* hexagonal FeNi₃ [P6₃/mmc]: r2SCAN with spin-orbit coupling, self-consistent self-consistent r2SCAN magnetocrystalline anisotropy constant K 0.49 MJ/m³, MCA energy per magnetic atom calculated self-consistently with r²SCAN 0.033 meV